Computed values

| Crystal | Space group | Theory | Result | experiment |
|---|---|---|---|---|
| MoNiO4 | Cmcm | GW (G0W0@r2SCAN) | computed band gap 4.11 eV | MoNiO4 (C2/m): band gap = 2.2 eV |
| C14H12BNO8 | P-1 | r2SCAN+rVV10 shifted to the HSE06 gap | refractive index at 589 nm (at 45° from a) 1.56; refractive index at 589 nm (at 33° from b) 1.86; refractive index at 589 nm (at 33° from c) 1.90 | - |
| gillardite (Cu3NiO6H6Cl2) | - | r2SCAN+U | field gradient Vzz (Cu) -15.9 ×10²¹ V/m²; field gradient's asymmetry (Cu) 0.12; quadrupole coupling size (Cu) 84.6 MHz; highest NQR line (Cu) 42.4 MHz; field gradient Vzz (Ni) -0.25 ×10²¹ V/m²; field gradient's asymmetry (Ni) 0.45 | - |
| GaZnBaF7 | P21/c | r2SCAN | electron density of states mass 0.53 m_e; effective density of conduction states at 300 K 9.6e+18 per cm³; distance to the next conduction band 1.14 eV; hole density of states mass 24 m_e; effective density of valence states at 300 K 2.9e+21 per cm³; distance to the next valence band 0.00 eV | - |
| CoLa2B10 | Pbam | r2SCAN | mean Bader basin volume (La) 18.6 Å³; mean Bader basin volume (Co) 11.0 Å³; mean Bader basin volume (B) 8.7 Å³ | - |
| Al4Fe2Zn3O12 | C2/m | r2SCAN+U | mean Bader basin volume (Zn) 10.4 Å³; mean Bader basin volume (Fe) 7.4 Å³; mean Bader basin volume (Al) 3.2 Å³; mean Bader basin volume (O) 12.4 Å³ | - |
| AuZr | P4/mmm | r2SCAN | mean Bader charge (Zr) 1.44 e; mean Bader charge (Au) -1.44 e | - |
| MgZn4Se8O20 | P1 | r2SCAN | energy above hull 96 meV/atom; cohesive energy 3.63 eV/atom; density 4.60 g/cm³ | - |
| NpRb2Cs3F9 | P-3m1 | r2SCAN+U | other spins edge below the valence band top 1.05 eV; other spins edge above the conduction band bottom 0.24 eV | - |
| Ag3TeS | R-3 | r2SCAN | colour CIELAB (L*) 63; colour CIELAB (a*) -2; colour CIELAB (b*) -6; colour CIELAB (C*) 6 | - |
| AlMg6Ca | Amm2 | r2SCAN | unscreened plasma energy of free electrons 5.31 eV; least unscreened plasma energy over polarisations 5.18 eV; lowest plasmon 11.09 eV; plasmonic quality −ε1/ε2 at 633 nm 1.5; sunlight absorbed by an opaque piece 19 %; daylight through a 10 nm film 23 % | - |
| U2LiNaS5 | I4/m | HSE06 | computed least direct gap 1.84 eV | - |